{"formula": "Ti2NbC", "sg": "C2/m", "case": "(100) surface, 9.9 Å film", "xc": "r2SCAN meta-GGA", "surface formation energy [J/m2]": 2.28}
{"formula": "Al4 Ga1 Pt1", "sg": "Fddd", "case": "neutral Al-on-Ga antisite defect, 24-atom cell, from the pure elements", "xc": "r2SCAN+SOC", "defect formation energy [eV]": 0.66}
{"formula": "Ga2 O1 Sc6", "sg": "Fm-3m", "case": "neutral Sc-on-Ga antisite defect, 36-atom cell, from the pure elements", "xc": "r2SCAN meta-GGA", "defect formation energy [eV]": 2.25}
{"formula": "Al2 Cu3 Ni3", "sg": "P3m1", "xc": "WC", "average DOS within approximately ±0.4 eV of the Fermi level [states/eV per atom]": 0.793, "spin polarisation in the vicinity of the Fermi level [%]": -34.02, "highest spin magnetic moment among all atomic sites [μ_B]": 0.613}
{"formula": "Ta4CoP", "sg": "P4/mcc", "xc": "r2SCAN meta-GGA", "E_f [eV atom⁻¹]": -0.48}
{"formula": "Co1 Rh1", "sg": "I41/amd", "xc": "DFT (PBEsol)", "lowest Γ-point phonon frequency excluding acoustic modes (imaginary reported as negative) [cm-1]": 173.9}
{"formula": "(100)-oriented As2 Ir2 Sr1 surface", "sg": "I4/mmm", "case": "6.1 Å film", "xc": "HSE06 hybrid DFT", "calculated bandgap energy [eV]": 0.00}
{"formula": "(010)-oriented B1 Pd2 surface", "sg": "Pnnm", "case": "5.1 Å film", "xc": "r2SCAN+SOC", "remark": "doubtful", "average DOS within approximately ±0.2 eV of the Fermi level [states/eV per atom]": 0.457}
{"formula": "(010)-oriented double perovskite Y2CoMnO6 surface", "case": "5.6 Å film", "xc": "r2SCAN meta-GGA", "calculated bandgap energy [eV]": 0.63}
{"formula": "Se4 Te2 Zr3", "case": "S on the Te site in a sheet, 25% S", "xc": "DFT-LDA", "ionization potential [eV]": 5.39}
{"formula": "tetragonal SrHfO3", "sg": "I4/mcm", "case": "Y on the Hf site, 1 in 6", "xc": "CAM-B3LYP", "net spin magnetization integrated over the cell [μ_B]": 1}
{"formula": "In2 S3", "sg": "P1", "case": "Te on the S site (site 2 of 3), 1 in 21", "xc": "SevenNet-0+D3(BJ) (machine-learned potential)", "remark": "doubtful: this method may have relaxed the cell to another structure than the given one", "ΔE_sub [eV]": 0.81}